Calculated properties

According to r²SCAN ΔSCF on r²SCAN+rVV10 geometries, a Cl atom (bonded to Ti of the surface) of the adsorbed product of the step MoCl5 → MoCl4* + Cl* on clean TiN(100) surface (adsorbed at an areal density of 0.86/nm²) (remark: its lab check passed, but had no case like this; the product may have lower forms) has a BE(Cl 2p3/2) relative to the Fermi edge with single-line experimental calibration of 197.86 eV.
At the r²SCAN+rVV10 level, a surface Ga atom (bonded to 4 O; 2.1 Å below the adsorbate-free surface's top heavy atom) beside reacted GaMe3 (split into C2H6Ga (on O) and CH3 (on Ga)) on a-InGaZnO4 functionalized with OH at 6.9 groups/nm² (adsorbed at an areal density of 0.86/nm²) (remark: one small patch, and a learned potential made the glass; the surface is metastable, as it has a lower form; other products may be lower) shows a d_min(Ga–O) of 1.85 Å and a length of the longest gallium–oxygen bond of 1.91 Å.
According to r²SCAN+rVV10, HfCl4 adsorbed on a full inhibitor layer of butylphosphonic acid (bound by BuPO3H2 → PC4H10O3* + ½ H2; 5.7 per nm²), less one molecule per cell, on bare Ru(0001) (1.57 nm² cell) (remark: not checked against measurements; the reference layer relaxed to a lower form) has an adsorption energy of the intact molecule, negative when bound of -0.34 eV.
According to GGA-PBEsol, perovskite SrTiO3 with 4 Ba for Sr in 8 formula units (one quasi-random cell, (001) film at -1% biaxial strain, space group P42mc, pseudocubic axes a ≤ b) (remark: not checked against measurements; for one orientation of the dopants; omits the quantum motion that keeps real SrTiO3 non-polar; includes local shifts around the defects) has an average polar displacement of Ti along a of 0.000 Å, an average polar displacement of Ti along b of 0.000 Å and a mean Ti polar displacement along the c axis of 0.141 Å.
According to HSE06 band edges on the r²SCAN+rVV10 line-up, the Pt(111)/w-Al0.67Sc0.33N(0001)/Pt(111) capacitor in short circuit (8 cation planes thick, ordered alloy with zigzag chains of the rarer cation, fcc Pt strained to fit the film, abrupt single-domain model, with 1/3 H added for each outermost cation at its top interface, polarized away from the top interface) (remark: this method missed its lab check) has an electron injection barrier at the electrode from which the polarization points away of 2.34 eV, an n-type SBH (polarization into the interface) of 2.52 eV, a hole SBH at the interface on the tail side of the polarization vector of 1.93 eV and a φ_Bp at the interface where P points from the film into the electrode of 1.75 eV.
At the transition-state theory on ωB97M(2)//PBE0-D3(BJ) level, the gas-phase reaction CoHF → Co + HF (remark: not checked against measurements) shows a log10 of the first-order rate coefficient at the high-pressure limit, in s⁻¹, at 200 °C of -10.8, a log10 of the first-order rate coefficient at the high-pressure limit, in s⁻¹, at 300 °C of -6.5 and a log10 of the first-order rate coefficient at the high-pressure limit, in s⁻¹, at 400 °C of -3.5.
At the RPBE//rev-vdW-DF2 level, scission of surface-bound RhH(PF3) into surface-bound RhH and PF3 on the Al/Rh termination of RhAl(110) (remark: the barrier may be too low, as DFT didn't follow the whole path; an earlier saddle may be higher) shows an activation energy from the adsorbed reactant of 0.98 eV.
According to HSE06 on r²SCAN geometries, 1/3[1-100](0001) slip in hexagonal gallium nitride (P63mc) (glide set) (remark: not checked against measurements) has an unstable stacking fault energy γ_usf with relaxation only normal to the slip plane of 1946 mJ/m² and a GSFE at full slip (normal relaxation only) of 71.1 mJ/m².
According to transition-state theory on ωB97M-V//r²SCAN+rVV10, the reaction Si2H6(g) + H* → SiH3* + SiH4(g) (exchange with a surface group; the molecule's Si atom gives one of its own H atoms to the leaving group, and takes the surface's) at a surface Si atom on H/Si(001)-(2×1) (lateral cell area of 2.36 nm²) (remark: not checked against measurements) has a log10 r (r in s⁻¹ per free site), from the gas phase at 1 Torr and 400 °C of -8.7, a log10 r (r in s⁻¹ per free site), from the gas phase at 1 Torr and 600 °C of -6.1, a log10 r (r in s⁻¹ per free site), from the gas phase at 1 Torr and 800 °C of -4.4, a log10 r (r in s⁻¹ per free site), from the gas phase at 1 Torr and 1000 °C of -3.2, a log10[k(400 °C)/s⁻¹], starting from the adsorbed state of -1.5 and a log10[k(600 °C)/s⁻¹], starting from the adsorbed state of 1.8.
According to rev-vdW-DF2, GaEt3 adsorbed on Ir(111), with a quarter layer of O in fcc hollows (2×2) (intact molecule, surface coverage 0.98 nm^-2) (remark: not checked against measurements; at best metastable, as a reacted form is lower in r2SCAN+rVV10) has an E_ads (negative for stable adsorption) of -1.50 eV.
According to harmonic transition-state theory on RPBE//rev-vdW-DF2, the reaction Mo(C6H6)2* → Mo(cyclo[CCHCHCHCHCH])(C6H6)* + H* on Mo(110) precovered with 1.7 C6H6 per nm² (lateral cell area: 1.75 nm²) (remark: any barrier to entering the layer is left out; may be too fast, as any rise to the separated fragments isn't counted) has a decadic logarithm of the reactive sticking coefficient at 300 °C in the absence of blocking by the layer of -14.9.
According to rev-vdW-DF2, the band of the O-H stretch of OH bonded to Hf (the highest in wavenumber of 3 such; one mode per cell) at the reacting site before the step Hf-O-H* + HfCl4 → Hf-O-HfCl3* + HCl (earlier: HfCl4 binds at O-H and loses Cl as HCl, then H2O replaces the grafted group's Cl with OH, releasing HCl (three times)) on α-cristobalite SiO2(101) with 4.9 single silanols per nm² (1.6 nm² cell) (remark: not checked against measurements) has an infrared intensity per cell for polarization perpendicular to the surface of 99 km/mol.
According to transition-state theory on HSE06-D3(BJ)//r²SCAN+rVV10, the reaction N-H* + BuCHCH2 → N-(BuCHCH2·H)* (BuCHCH2 = 1-hexene) on amorphous Si3N4 surface with 4.3 NH2 nm⁻² and 4.3 NH nm⁻² (at a gas pressure of 10 Pa, in a 1.16 nm² simulation cell) (remark: r2SCAN+rVV10 missed its lab check on sticking probabilities; its edge-sharing tetrahedra may be unusually reactive; one patch of a glass that a learned potential made; the slab has a lower form) has an E_a(from adsorbed state, 250 °C) in the Arrhenius rate law of 2.17 eV, a base-10 logarithm of the unimolecular rate constant from the adsorbed state in s⁻¹ at 250 °C of -10.5, a log10 of the reverse rate constant in s⁻¹ at 250 °C of -11.4 and a lg of the reactive collision probability at the surface at 250 °C of -20.7.
At the ωB97X-D3(BJ) level, gaseous RhCp(PMe3)⁺ (doublet, cation of: (cyclopentadienyl)(trimethylphosphine)rhodium) shows a zero-point energy E_ZP of 5.461 eV.
According to PBEsol ΔSCF on HSE06 geometries, an O atom (bonded to 2 Si at 1.61 to 1.62 Å with an angle of 137°; 4.0 Å from the defect's centre; 2.1 Å into the amorphous SiO2 from the SiO2/HfO2 interface nearest the channel's upper face) at interstitial H (charge -1; 2.2 Å into the amorphous SiO2 from the Si0.75Ge0.25/SiO2 interface at the channel's upper face) in a stack of HfO2/SiO2/Si0.75Ge0.25(001) (channel strained to Si) (remark: atoms' shifts narrowly missed their lab check; one small model of the interface; the alloy is an ordered stand-in; includes a wider rearrangement of the stack; atoms move off their sites) has a ΔE_B(O 1s) relative to the average inside the defect-free amorphous SiO2 on the upper channel surface of -0.02 eV, an initial-state part of the O 1s shift (relative to the mean line inside the amorphous SiO2 on the channel's upper face without the defect) of -0.11 eV and a final-state (screening) part of the O 1s shift (relative to the mean line inside the amorphous SiO2 on the channel's upper face without the defect) of 0.09 eV.
At the r²SCAN-D4//ωB97X-D3(BJ) level, the gas-phase ion-pair formation e⁻ + SnEtCl2 → SnEtCl⁺ + Cl⁻ + e⁻ (remark: not checked against measurements) shows a 0 K thermochemical threshold energy of 7.16 eV.